{"formula": "Ti", "sg": "#194", "case": "freestanding nanowire (growth direction [0001], diameter 0.58 nm), periodic cell containing 7 atoms", "xc": "PBEsol on rescaled r2SCAN geometries", "remark": "partly reconstructed from the ideal cut; a lower magnetic state may have been missed", "maximum atomic magnetic moment [μB]": 1.34, "algebraically smallest magnetic moment on any atom (largest moment defined as positive) [μB]": -0.42, "signed sum of atomic magnetic moments in the 7-atom cell [μB]": 1.50}
{"formula": "HfN", "sg": "#225", "case": "freestanding nanowire (growth direction [110], diameter 0.43 nm), wire stoichiometry Hf2N2, 4 atoms in the 1D unit cell", "xc": "PBEsol on rescaled r2SCAN geometries", "remark": "another spin state competes", "maximum atomic magnetic moment [μB]": 0.33, "algebraically smallest magnetic moment on any atom (largest moment defined as positive) [μB]": -0.33, "signed sum of atomic magnetic moments in the 4-atom cell [μB]": 0.00}